Simulation summary

Within PBEsol, Cu migration by the interstitial mechanism in HfO2 in Pca21 (path: the lowest for long-range travel along one line, charge +1) (remark: not checked against measurements) is found to have a minimum eigenvalue of ΔP$_{ij}$ = P$_{ij}$(saddle) − ⟨P$_{ij}$(ground state)⟩, averaged over orientations, P being the elastic dipole tensor (positive for expansion) of -3.8 eV, a middle principal value of the elastic dipole difference between the transition state and the orientational average of the ground state, positive for expansion of 1.0 eV and a max. principal value of the migration dipole tensor, transition state minus orientational average of the ground state (> 0 for expansion) of 13.1 eV.
Within r2SCAN, B$_{i}$ migration in cubic diamond (C) (path: the lowest for long-range travel, charge +1) (remark: a rival form or path lies close; this method missed its lab check) is found to have a minimum eigenvalue of ΔP$_{ij}$ = P$_{ij}$(saddle) − ⟨P$_{ij}$(ground state)⟩, averaged over orientations, P being the elastic dipole tensor (positive for expansion) of -17.9 eV, a middle principal value of the elastic dipole difference between the transition state and the orientational average of the ground state, positive for expansion of -16.8 eV and a max. principal value of the migration dipole tensor, transition state minus orientational average of the ground state (> 0 for expansion) of 23.4 eV.